DFT results

Calculations on a Zn atom (neighbours O at 1.94, 1.97 and 2.10 Å; nearest metal Ga at 2.76 Å; 4.22 Å from the defect) at an O vacancy holding one H (charge 0; as H on metal; the missing O was bonded to 3 In; nearest metals In at 2.2 Å, In at 2.3 Å, In at 2.4 Å, Zn at 3.2 Å and In at 3.7 Å) in amorphous InGaZnO4 of low density (4.75 g/cm³) with DFT (r2SCAN) (remark: a learned potential made the glass; it may ionize in a larger cell; this form is never the stable one in HSE06) yield a s-projected atomic spin population (PAW sphere) of 0.104 electrons, a p-projected spin density integrated over the atomic PAW sphere of 0.068 electrons and a d spin density integrated over the atom's PAW sphere of -0.006 electrons.